Simulation summary

* H interstitial in an amorphous In-W mixed oxide (In:W = 5:1 by moles of metal), 165-atom model no. 6: DD-PBE0 + transition-state theory with r2SCAN prefactors (remark: a learned potential made the glass; the activation energy is too high, to judge by measurements on In-Ga-Zn oxides) log₁₀ D_eff (cm² s⁻¹) at 200 °C, accounting for trapping in charge state -1, with the Fermi level at the conduction-band minimum -15.8, log₁₀ D_eff (cm² s⁻¹) at 400 °C, accounting for trapping in charge state -1, with the Fermi level at the conduction-band minimum -11.1